CaZnF4 (Cmmm), (010) surface, 10.6 Å film; PBEsol; ionization potential 7.58 eV
orthorhombic CoFe(010) surface (#65), t_film = 6.0 Å; LDA (remark: doubtful: it includes the strain energy of another functional's geometry); surface energy 2.80 J/m²
L10 NiPt (P4/mmm), (110) surface, 13.3 Å film; PBEsol; mean distance to the nearest neighbour 2.576 Å; distance between the film's outermost nuclei 11.34 Å; shortest distance between two atoms 2.539 Å
ZrTe2 (P-3m1), neutral Te vacancy, under -0.75% of biaxial strain in the (0001) plane, 27-atom cell, Zr-rich; LDA (remark: doubtful: it includes the strain energy of another functional's geometry); defect formation energy 1.33 eV
rhombohedral GaS (#160), 2D form, 1-layer-thick film; LDA; cleavage energy 0.14 J/m²
beta-Si3N4(0001) surface, t_film = 4.4 Å; HSE06@PBE; electron affinity 4.21 eV [lab value: Si3N4 (amorphous): electron affinity 2.1 eV]
orthorhombic Sc3Al2N5(010) surface (#71), t_film = 6.6 Å; PBEsol; mean distance to the nearest neighbour 2.101 Å; distance between the film's outermost nuclei 4.458 Å; shortest distance between two atoms 2.003 Å
rhombohedral LaAlO3(11-20) surface (#167), t_film = 10.7 Å; PBE+D3; ionization potential 6.24 eV
β-SiC(110) surface, H-passivated thin film, t = 4.7 Å; PBE; electron affinity 2.52 eV
monoclinic TiMo5 (#10); PBE; volume 15.8 Å³ per atom
monoclinic InGa2AlAsN3 (#8); r2SCAN; density 5.101 g/cm³; mean distance to the nearest neighbour 1.978 Å; lattice constant a 13.69 Å; lattice constant b 3.413 Å; lattice constant c 6.103 Å; β of the conventional cell 114.6 °
SbPbBiO6 (P312), neutral O vacancy, 27-atom cell; r2SCAN; computed gap between filled and empty levels 1.291 eV
monoclinic InGaPAs (#8); PBEsol; computed widest gap near the Fermi level 0.338 eV; computed gap between filled and empty levels 0.338 eV
galena (PbS), neutral S-on-Pb antisite, 32-atom supercell; r2SCAN; net spin moment of the cell 2 μB; largest spin moment on one atom 0.463 μB
InAlO3 (R3c); SevenNet-l3i5 (machine-learned potential); shear modulus (Hill average) 91.96 GPa; Young's modulus (Hill average) 233.2 GPa; elastic constant C11 346.7 GPa; elastic constant C12 144.8 GPa; elastic constant C13 82.48 GPa; elastic constant C33 238.8 GPa
In2Ga3AlN6 (P3m1), Zn substituting for In (site 2 of 2), 1 in 8; PBEsol (remark: doubtful); net spin moment of the cell 0.204 μB; largest spin moment on one atom 0.024 μB
Mo2S3Se (P21/m), sheet, 3 layers; rev-vdW-DF2; mean distance to the nearest neighbour 2.428 Å; height between the outermost atoms 15.89 Å; mean spacing of the layers 6.299 Å
trigonal Sc2InN3 (#164), Mg on the In site, substituted fraction x = 1/8; PET-MAD-S 1.6 (machine-learned potential); substitution energy -1.73 eV
hexagonal VS2 (#194), 2D form, 1-layer-thick film; SevenNet-0 (machine-learned potential) (remark: doubtful: it includes the strain energy of another functional's geometry); energy of formation -0.84 eV per atom
InAl2AsSb2 (Cm), (010) surface, 6.6 Å film; PBE; surface energy 0.51 J/m²
tetragonal SnSiO4 (#109); MACE-MPA-0 (machine-learned potential); volume 10.3 Å³ per atom
monoclinic BiSbS3 (#8), Pb on the Bi site (3-fold site), substituted fraction x = 1/6; HSE03 (remark: doubtful); computed widest gap near the Fermi level 0.627 eV; net spin moment of the cell 1 μB
monoclinic WMoO6 (#6), 2D form, 1-layer-thick film; rVV10; cleavage energy 0.45 J/m²
AlSb (P3m1), neutral Al-on-Sb antisite, under +1% of biaxial strain in the (0001) plane, 36-atom cell; PBE+D3 (remark: doubtful); net spin moment of the cell 0.000 μB
monoclinic Hf3TiS8 (#10); r2SCAN+D3(BJ) (remark: doubtful); mean electron mass 0.71 electron masses
fluorite CaF2(111) surface, t_film = 15.6 Å; HSE06; computed smallest direct gap 8.802 eV [lab value: bulk CaF2 (fluorite, Fm-3m): smallest direct gap 11.7 eV (single crystal, Γ15-Γ1 interband transition, above exciton peak, reflection spectra)]
L10 FePt (P4/mmm), (101) surface, 4.4 Å film; PBE; density of states within about 0.2 eV of the Fermi level 0.944 states/eV per atom; spin polarisation near the Fermi level -65.88 %; largest spin moment on one atom 3.187 μB
rhombohedral InSbSTe2 (#160); HSE06@PBE; computed band gap 0.46 eV
tetragonal HfO2(101) surface, t_film = 8.8 Å; MACE-MPA-0 (machine-learned potential); surface energy 1.01 J/m²
trigonal MgGeN2 (#156); PBE; lattice constant a 3.245 Å; lattice constant c 5.418 Å; density 4.201 g/cm³; mean distance to the nearest neighbour 1.898 Å; shortest distance between two atoms 1.786 Å [lab value: MgGeN2 (Pna21): density 4.41 g/cm³ (X-ray density, X-ray powder diffraction)]
trigonal Ta2ZnS4 (#164), 2D form, 1-layer-thick film; PBE+D3(BJ); electron affinity 5.22 eV
monoclinic SnGe2SiO8 (#3); PBE; energy of formation -1.74 eV per atom